DFT results

Calculations on Ti8FeAu3 (P4/mmm) with r2SCAN yield an interband contribution to ε2 at 3 eV of 15 and an interband contribution to ε2 at 5 eV of 7.9. With r2SCAN, we obtain for La2CuN2F2 (I4/mmm) an interband contribution to ε2 at 0.5 eV of 0.00, an interband contribution to ε2 at 0.75 eV of 0.00, an interband contribution to ε2 at 1 eV of 0.82, an interband contribution to ε2 at 1.25 eV of 2.5, an interband contribution to ε2 at 1.5 eV of 2.0 and an interband contribution to ε2 at 2 eV of 1.3. With r2SCAN, we obtain for MnNi4Pd (F-43m) an interband contribution to ε2 at 3 eV of 14 and an interband contribution to ε2 at 5 eV of 5.9. Calculations on W2Ru5ZnB2 (P4/mbm) with r2SCAN yield an interband contribution to ε2 at 3 eV of 25 and an interband contribution to ε2 at 5 eV of 14. Calculations on La2Ni4Ga3Ge (P-4m2) with r2SCAN yield an interband contribution to ε2 at 0.5 eV of 97, an interband contribution to ε2 at 0.75 eV of 59, an interband contribution to ε2 at 1 eV of 36, an interband contribution to ε2 at 1.25 eV of 22, an interband contribution to ε2 at 1.5 eV of 19 and an interband contribution to ε2 at 2 eV of 15. With r²SCAN+rVV10, we obtain for Rb2Pd2Hg (R-3m) an interband contribution to ε2 at 0.5 eV of 30, an interband contribution to ε2 at 0.75 eV of 9.8, an interband contribution to ε2 at 1 eV of 5.4, an interband contribution to ε2 at 1.25 eV of 4.7, an interband contribution to ε2 at 1.5 eV of 4.3 and an interband contribution to ε2 at 2 eV of 3.6. Calculations on HfRuAl (Cmcm) with r2SCAN yield an interband contribution to ε2 at 0.5 eV of 56, an interband contribution to ε2 at 0.75 eV of 28, an interband contribution to ε2 at 1 eV of 25, an interband contribution to ε2 at 1.25 eV of 17, an interband contribution to ε2 at 1.5 eV of 16 and an interband contribution to ε2 at 2 eV of 15. Calculations on NbRhZn (P6_3/mmc) with r2SCAN yield an interband contribution to ε2 at 3 eV of 21 and an interband contribution to ε2 at 5 eV of 12. Calculations on Ba2Ni3Ge2 (Pmma) with r2SCAN yield an interband contribution to ε2 at 0.5 eV of 46, an interband contribution to ε2 at 0.75 eV of 30, an interband contribution to ε2 at 1 eV of 28, an interband contribution to ε2 at 1.25 eV of 23, an interband contribution to ε2 at 1.5 eV of 22 and an interband contribution to ε2 at 2 eV of 14. With r2SCAN, we obtain for Ir2MoSi (P4/mmm) an interband contribution to ε2 at 3 eV of 25 and an interband contribution to ε2 at 5 eV of 12. With r2SCAN, we obtain for La3Pd3Al8 (Immm) an interband contribution to ε2 at 3 eV of 12 and an interband contribution to ε2 at 5 eV of 8.1. Calculations on Y4CNS2 (P2/m) with r2SCAN yield an interband contribution to ε2 at 0.5 eV of 1.2, an interband contribution to ε2 at 0.75 eV of 0.32, an interband contribution to ε2 at 1 eV of 0.15, an interband contribution to ε2 at 1.25 eV of 0.14, an interband contribution to ε2 at 1.5 eV of 0.35 and an interband contribution to ε2 at 2 eV of 2.7. Calculations on La2RuAl (P6_3cm) with r2SCAN yield an interband contribution to ε2 at 3 eV of 17 and an interband contribution to ε2 at 5 eV of 7.6. Calculations on SrPt2In5 (Immm) with r2SCAN yield an interband contribution to ε2 at 0.5 eV of 31, an interband contribution to ε2 at 0.75 eV of 33, an interband contribution to ε2 at 1 eV of 37, an interband contribution to ε2 at 1.25 eV of 38, an interband contribution to ε2 at 1.5 eV of 37 and an interband contribution to ε2 at 2 eV of 22. With r2SCAN, we obtain for Sc6PTe3S2 (C2/m) an interband contribution to ε2 at 0.5 eV of 48, an interband contribution to ε2 at 0.75 eV of 23, an interband contribution to ε2 at 1 eV of 7.4, an interband contribution to ε2 at 1.25 eV of 6.4, an interband contribution to ε2 at 1.5 eV of 7.9 and an interband contribution to ε2 at 2 eV of 13. Calculations on CrNi7 (Fm-3m) with r2SCAN yield an interband contribution to ε2 at 3 eV of 13 and an interband contribution to ε2 at 5 eV of 5.5. With r2SCAN, we obtain for ScHfFeRu (F-43m) an interband contribution to ε2 at 3 eV of 20 and an interband contribution to ε2 at 5 eV of 12. With r2SCAN, we obtain for Ca2Pd3As2 (C2/m) an interband contribution to ε2 at 0.5 eV of 29, an interband contribution to ε2 at 0.75 eV of 33, an interband contribution to ε2 at 1 eV of 26, an interband contribution to ε2 at 1.25 eV of 14, an interband contribution to ε2 at 1.5 eV of 12 and an interband contribution to ε2 at 2 eV of 13. With r2SCAN, we obtain for PrCu2Ge2 (I4/mmm) an interband contribution to ε2 at 0.5 eV of 12, an interband contribution to ε2 at 0.75 eV of 15, an interband contribution to ε2 at 1 eV of 24, an interband contribution to ε2 at 1.25 eV of 24, an interband contribution to ε2 at 1.5 eV of 20 and an interband contribution to ε2 at 2 eV of 16. With r2SCAN, we obtain for Heusler TbAu2In an interband contribution to ε2 at 0.5 eV of 21, an interband contribution to ε2 at 0.75 eV of 51, an interband contribution to ε2 at 1 eV of 46, an interband contribution to ε2 at 1.25 eV of 38, an interband contribution to ε2 at 1.5 eV of 33 and an interband contribution to ε2 at 2 eV of 10. With r2SCAN, we obtain for Sn4SbAs5 (I4/mmm) an interband contribution to ε2 at 0.5 eV of 32, an interband contribution to ε2 at 0.75 eV of 19, an interband contribution to ε2 at 1 eV of 17, an interband contribution to ε2 at 1.25 eV of 26, an interband contribution to ε2 at 1.5 eV of 40 and an interband contribution to ε2 at 2 eV of 39. Calculations on VMoS4 (P-6m2) with r²SCAN+rVV10 yield an interband contribution to ε2 at 0.5 eV of 0.14, an interband contribution to ε2 at 0.75 eV of 0.74, an interband contribution to ε2 at 1 eV of 2.2, an interband contribution to ε2 at 1.25 eV of 2.4, an interband contribution to ε2 at 1.5 eV of 3.9 and an interband contribution to ε2 at 2 eV of 7.7. With r2SCAN, we obtain for Ca6MgIn (I4/mmm) an interband contribution to ε2 at 0.5 eV of 67, an interband contribution to ε2 at 0.75 eV of 36, an interband contribution to ε2 at 1 eV of 31, an interband contribution to ε2 at 1.25 eV of 18, an interband contribution to ε2 at 1.5 eV of 9.1 and an interband contribution to ε2 at 2 eV of 4.3. With r2SCAN, we obtain for WRu2P (P4/mmm) an interband contribution to ε2 at 0.5 eV of 24, an interband contribution to ε2 at 0.75 eV of 23, an interband contribution to ε2 at 1 eV of 21, an interband contribution to ε2 at 1.25 eV of 23, an interband contribution to ε2 at 1.5 eV of 32 and an interband contribution to ε2 at 2 eV of 37.